LaAuAl$_{3}$ (space group I4mm), (103) surface / PBE / surface energy per unit area 1.2 J m⁻²
LaTa$_{3}$B$_{2}$ (space group P6/mmm), (10$\bar{1}$0) surface / r²SCAN+rVV10 / surface energy per unit area 2.2 J m⁻²